CaCu2Sb2O4Se2 (space group P-1) by HSE06+D3(BJ) -> electronic DOS in a window of about ±0.4 eV centered on the Fermi energy 0.250 states/eV per atom
ZrRuIrAl (space group F-43m), neutral Al vacancy, supercell of 32 atoms by r²SCAN -> mean radial displacement of the defect's first coordination shell (positive outward) 0.050 Å, maximum host-atom displacement 0.058 Å